Calculated properties

| crystal | symmetry | case | expt. | functional | result |
|---|---|---|---|---|---|
| Rb$_{3}$SbSe$_{3}$ | P2$_{1}$3 | - | - | r2SCAN+rVV10 | density ρ 3.97 g cm⁻³; energy above the convex hull of competing phases -95 meV per atom; E$_{coh}$ per atom 3.04 eV per atom |
| Zr$_{4}$Ni$_{2}$N(311) | Fd-3m | nonmagnetic calculation | - | r²SCAN | surface energy γ 2.13 J/m^2 |
| MgBe$_{2}$Se$_{3}$(33-1) | Cc | - | - | r2SCAN+rVV10 | electron affinity at the semilocal level 3.14 eV; ionization potential (semilocal DFT) 6.25 eV |
| Ca$_{7}$PbCu$_{16}$S$_{16}$(0001) | P-3m1 | - | - | r²SCAN | surface energy γ 0.41 J/m^2 |
| antiperovskite Ba3SnO | Pm-3m | - | - | r²SCAN | net spin moment 0.00 μB/atom |
| potassium diuranate (K$_{2}$U$_{2}$O$_{7}$) | P2$_{1}$/c | - | - | r²SCAN | Li insertion capacity 79 mAh/g |
| OsGa$_{3}$ | P4$_{2}$/mnm | - | - | r²SCAN | ΔE for the lowest-energy site swap of two unlike atoms 4.39 eV |
| In2TeSe4 | C2/m | - | - | r2SCAN+rVV10 | mean atomic volume 28.7 Å³ per atom |
| SnHgAg2Te3S(010) surface | Cm, #8 | - | - | r²SCAN | surface energy γ 0.30 J/m^2 |
| CaY$_{2}$O$_{4}$ | Fd-3m | - | - | r2SCAN (on a learned potential's structures, which DFT didn't relax again where its forces were small, with any size correction from that potential's own relaxations) | E$_{m}$ (Cu_i, lowest-barrier path) 0.581 eV |
| Pt$_{18}$AlSiB$_{15}$P | Cm | nonmagnetic calculation | - | r²SCAN | mean atomic volume 12.5 Å³ per atom |
| BiZr$_{4}$Te$_{3}$ | P-6m2 | - | - | r2SCAN+D4 | formation energy -0.82 eV per atom |
| Y2O2Te | I4/mmm | neutral O vacancy | - | r²SCAN | change in total supercell magnetisation on introducing a vacancy 0.00 μB |
| Lu3TlC | Pm-3m | - | - | r²SCAN | bulk modulus B$_{0}$ 94 GPa |
| Ti$_{2}$VC$_{2}$ | R-3m | - | - | r²SCAN | mean atomic volume 11.4 Å³ per atom |
| Tl$_{5}$Hg$_{2}$I$_{4}$Br$_{5}$ | I4/mcm | - | - | HSE | calculated E$_{g}$ (direct) 2.83 eV; calculated band-gap energy (incl. SOC) 2.64 eV |
| PtVO4 | I41md | - | - | r²SCAN | modulus of elasticity in shear 106 GPa; E 280 GPa |
| La$_{2}$SbI$_{2}$ | P-3m1 | - | - | vdW-DF3-opt2 | net spin moment 0.00 μB/atom |
| NaCl-type barium monosulfide(100) | - | - | BaS (cubic, Fm-3m): ionisation energy 4.9 eV (298 K, photoelectric threshold), electron affinity 0.84 eV (800 K) | r²SCAN | ionization potential (semilocal DFT) 4.58 eV; electron affinity at the semilocal level 2.02 eV |
| Ag8Cd4ZrSi3S16 | I-4m2 | - | - | r2SCANh | formation energy -0.66 eV per atom |
| Pb4ZnTiNb2O12 | Pm | (010) surface | - | r²SCAN | surface energy γ 0.53 J/m^2 |
| Mn$_{3}$Al | Fm-3m | - | - | r²SCAN | calculated E$_{gap}$ 0.00 eV |
| K$_{2}$Ag$_{2}$GeSe$_{4}$ | Fddd | - | - | HSE | calculated E$_{g}$ (direct) 2.11 eV |
| CuPSe | Pnma | - | - | r2SCAN+rVV10 | elongation of the crystal's equilibrium form 1.02; flatness of the Wulff construction 1.142; area fraction of the dominant facet family in the Wulff shape 35 %; surface energy weighted by Wulff facet area fractions 0.57 J/m^2; formation energy ΔE$_{f}$ for a 5 nm crystallite -0.089 eV per atom; Wadell sphericity of the Wulff polyhedron 0.92 |